First-principles data

Compound; Symmetry; Functional; Remark; net spin moment [μB/atom]
Sc2Mg3Ga2B8; P-6m2; r²SCAN; -; 0.0
trifluorosulfonium tetrafluoroborate; P31c, trigonal; r2SCAN+rVV10; -; 0.0
ZnSi6P2; I41/amd; r²SCAN; -; 0.0
CuAu3Ga2Al2Te8; P-4, tetragonal; HSE; -; 0.0
Zr6AsS4; P-62m, hexagonal; r²SCAN; -; 0.0
beryllium hydride; Ibam, orthorhombic; r²SCAN; -; 0.0
Rb2WO3(TeO3); R3m, rhombohedral; r²SCAN; -; 0.0
CoAuO2 (cobalt gold oxide); R-3m, rhombohedral; GGA-PBEsol; -; 0.0
InGa4N5 (indium gallium nitride); Cmc2_1, orthorhombic; HSE; -; 0.0
KWN2 (potassium tungsten nitride); P4/nmm, tetragonal; rev-vdW-DF2; -; 0.0
MgBeTi2V2O8; C222_1, orthorhombic; r2SCANh; -; 0.0
HfGe2N4; P-3m1, trigonal; r²SCAN; -; 0.0
BaNi3P7 (barium nickel phosphide); Imm2, orthorhombic; r²SCAN; -; 0.0
CaLaInO2 (calcium lanthanum indium oxide); I4mm, tetragonal; r²SCAN; -; 0.0
PaOsSb3 (protactinium osmium antimonide); Pbcm, orthorhombic; r²SCAN; -; 0.0
MnNiSn; F-43m; r²SCAN; -; 1.2
CoNiB; Fmmm; r²SCAN; -; 0.0
Be5PtTe6 (beryllium platinum telluride); P-4m2, tetragonal; r²SCAN; -; 0.0
Zr3Nb3O3N7; Cm, monoclinic; SCAN; -; 0.0
Ni3BeZn2; P-3m1; r²SCAN; the magnetic order is undecided; 0.1
PaOs3B; Pm-3m; r²SCAN; -; 0.0
MnV5Cl12; C2/m; r2SCAN+U+rVV10; -; 0.0
strontium yttrium oxide; Pnma, orthorhombic; r2SCAN+rVV10; -; 0.0
SrGa2As2O; Pmn21; r2SCANh; -; 0.0